When substitutional molybdenum on the titanium site (MoTi) in rutile (TiO$_2$) (charge +1, spin 1/2, about Cs symmetry, nucleus: Mo with 6 O at 1.79 to 2.09 Å, part of the defect and with the most spin) is calculated with DD-PBE0 on HSE06 geometries (remark: transition-metal guests' couplings missed their lab check; its structure isn't quite that of the measured centre; the orbital term is left out, and may be large), the isotropic ⁹⁵Mo hyperfine coupling a is 65.9 MHz and the axial ⁹⁵Mo hyperfine coupling b (A∥ = a + 2b) is 32.4 MHz.